First-principles data

formula	theory	remark	work of separation to the crystal's plain, relaxed faces [J/m²]	work of cleaving the perfect crystal on the boundary's planes [J/m²]
Σ57 (445)[1-10] symmetric tilt grain boundary in fcc Ir	r2SCAN meta-GGA	not checked against measurements	3.97	5.42